Simulation summary

When the initial uptake of methoxo(methyl)bis(methylcyclopentadienyl)hafnium after the inhibitor butanethiol (100 Pa; a layer with a one-molecule gap in each cell wherever it stays) on clean Cu(111) vs. amorphous HfO₂ with 6.7 OH/nm² (partial pressure of the precursor: 10 Pa) is calculated with transition-state theory on r2SCAN+rVV10 (no better than guessing on published processes) (remark: this method missed its lab check on sticking probabilities; first steps on ideal surfaces, not a film's selectivity; one patch of a glass that a learned potential made; this approach missed its lab check on selectivity; uptake on Cu(111) is rough; uptake on HfO2 may be too low), the log10 of the uptake rate ratio of Cu(111) to HfO₂ at 150 °C is -33.1 and the log10 of the uptake rate ratio of Cu(111) to HfO₂ at 250 °C is -27.9.